## Cu₂HgSiS₄ (I4̄2m, No. 121), (100) face, 5.4 Å film
DFT (r2SCAN) results
E_vac − E_VBM: 5.89 eV

## Ra2LaOsO6 (Fm-3m), neutral O vacancy, 30-atom cell
r2SCAN+D3(BJ) results
remark: not the ground state
calculated largest gap near EF: 0.531 eV
calculated electronic gap between occupied and empty levels: 0.000 eV